Simulation summary

| Compound | Symmetry | Case | Theory | Cell volume per atom [Å³ per atom] |
|---|---|---|---|---|
| RuNiCuGa | F-43m | - | rVV10 | 13.0 |
| Ti2VC3 | P4/mmm | - | r2SCAN+SOC | 9.7 |
| Al$_6$P$_4$AsSb | P3m1 | - | GFN1-xTB (tight binding) | 21.9 |
| ZnAg$_2$Br$_4$ | I$\bar{4}$ | - | SevenNet-l3i5 (machine-learned potential) | 31.9 |
| LaKPo$_2$ | P6$_3$/mmc | - | HSE06 hybrid DFT | 41.9 |
| TiTaGe$_2$Si$_2$ | C2 | - | GGA-PBEsol | 14.8 |
| BaSrH2N2 | Amm2 | - | MACE-MPA-0 (machine-learned potential) | 17.2 |
| Hg$_3$SSe$_2$ | Cc | - | GAM | 31.2 |
| ordered InAs$_{0.2}$Sb$_{0.8}$ | I$\bar{4}$ | - | r2SCAN+rVV10 | 33.2 |
| GaNb$_5$ | P2/m | - | HSE06 hybrid DFT | 17.3 |
| half-Heusler SnRhTa | - | +4.5% biaxial strain in the (001) plane | N12 | 20.0 |
| ordered LiCl$_{0.5}$Br$_{0.5}$ | P$\bar{4}$m2 | - | r2SCAN meta-GGA | 22.6 |
| Zr$_4$Sn$_3$HfP$_2$ | Fmmm | - | MACE-MPA-0 (machine-learned potential) | 24.4 |
| Hg$_2$Cd$_4$Se$_2$TeS$_3$ | C2 | - | Stillinger-Weber (force field) | 27.3 |
| Nb2Mo4RuPt | Pmmm, no. 47 | - | r2SCAN meta-GGA | 15.9 |
| InScLaN$_3$ | P2/m | - | MACE-MPA-0 (machine-learned potential) | 14.4 |